First-principles data

formula	system	functional	remark	result
an O vacancy in amorphous In-Ga oxide (In:Ga = 1:5)	180-atom sample no. 2	HSE06 (relaxed in HSE06)	a learned potential made the glass; not checked against measurements	long-range migration barrier from the deepest site (charge +2) 1.46 eV
extra Ru atom in amorphous SiO$_2$ with one OH group per six Si	charge 0, mean over cells	r2SCAN	the glass is a bond-switching model	Bader charge of Ru (at the start of migration) 0.62 e; net spin moment (at the start of migration) 1.3 μB; distance from Ru to its nearest atom (at the start of migration) 1.72 Å; strain energy of the glass (at the start of migration) 5.93 eV
gaseous GeH2	name: germylene	ωB97M-V//ωB97X-D3(BJ)	-	vertical ionization energy 9.46 eV
thermal AB-cycle ALD of Al$_3$Ta (A = TaCl$_5$, B = Al(C$_2$H$_5$)$_3$) on Al-terminated Al$_3$Ta(110)	doses: 10 Pa for 2 s then 100 Pa for 10 s, with 5 s purges	a mean-field microkinetic model on RPBE//rev-vdW-DF2 (worse than guessing on published processes)	this model missed its lab check; saturation is unsure, as dense layers rebuild the surface; growth, off the film's composition; the amount may depend on the film's assumed reach; the co-reactant alone keeps depositing its own metal	net Al growth per cycle (300 °C) 0.18 atoms/nm²; net Ta growth per cycle (300 °C) 0.51 atoms/nm²; net Al growth per cycle (400 °C) 1.7 atoms/nm²; net Ta growth per cycle (400 °C) 3.2 atoms/nm²
chlorinated m-HfO$_2$(-111) with 9.2 Cl/nm²	reaction Hf(THF)2* + 4 Cl* → Hf vacancy + HfCl4(THF)2(g) at a top Hf atom (originally bonded to 4 O and 3 Cl), 1.31 nm² cell	r²SCAN+rVV10	not checked against measurements; a state may be metastable; crowded by its periodic images; includes the strain of a crowded layer; may include a rearrangement of the surface	desorption energy of the etch product 1.76 eV
the reaction SiCl2SiCl3* → SiCl3* + SiCl2* on Si-terminated hexagonal MoSi2(10-11)	-	r²SCAN+rVV10//rev-vdW-DF2	not checked against measurements	reaction energy (each species adsorbed separately) -0.83 eV
wet-etch step in which aqueous HF$_2$⁻ breaks the Si-Ge bond of the SiGe cluster model SiH(SiH$_3$)$_2$-GeH$_3$	3 further explicit waters, etchant at 1 mol/L, associative path	ωB97M-V/SMD//B3LYP-D4	this method missed its lab check; a lower path may exist; ωB97M-V's barriers for Ge and SiGe are far above those from measured etch rates	gas-phase electronic part of the Gibbs energy barrier at 25 °C 10.7 kJ/mol; continuum solvation part of the Gibbs energy barrier at 25 °C 55.1 kJ/mol; zero-point part of the Gibbs energy barrier at 25 °C -6.2 kJ/mol; thermal enthalpy part of the Gibbs energy barrier at 25 °C 1.5 kJ/mol; entropic (-TΔS) part of the Gibbs energy barrier at 25 °C 50.6 kJ/mol
single Cu atom on freestanding 1H-MoSe$_2$ monolayer with an Se divacancy formed by removing the top and bottom Se atoms of one column	-	rev-vdW-DF2 on r²SCAN+rVV10 geometries	not checked against measurements	barrier to pass through the sheet from where it lands 2.07 eV